Calculated properties

Task: estimate the transition-state theory on optB88-vdW//r2SCAN+rVV10 result for the reaction O-H* + HfCl4 → O-HfCl3* + HCl on monoclinic HfO₂(001) after amination to coverages of 3.8 nm⁻² bridging NH₂ and 3.8 nm⁻² bridging OH (at a gas pressure of 10 Pa, in a 1.06 nm² simulation cell) (remark: r2SCAN+rVV10 missed its lab check on sticking probabilities; the slab has a lower form).
Answer: Arrhenius activation energy of the surface reaction starting from the adsorbed state at 250 °C 1.00 eV, log10 of the first-order rate constant for reaction of the adsorbed species, in s⁻¹, at 250 °C 3.1, log k_b (base 10, backward reaction, s⁻¹) at 250 °C 2.2 and lg of the reactive collision probability at the surface at 250 °C 0.0